beta-Ga₂O₃ [C2/m, monoclinic], Zn_Ga center, charge 0, spin 1/2, on the Ga site with 4 O at a mean 1.84 Å, about Cs symmetry, nucleus: Ga with 6 O at 1.92 to 2.08 Å, 2.05 Å from the atom with the most spin, mean of 2 alike | r²SCAN on HSE06 geometries (remark: the isotropic part lacks core polarization; in a test radical the isotropic part was over 25% off the all-electron value) | isotropic hyperfine parameter a(⁶⁹Ga) -51.0 MHz | anisotropic part (A∥ − a_iso)/2 of the ⁶⁹Ga hyperfine interaction -0.90 MHz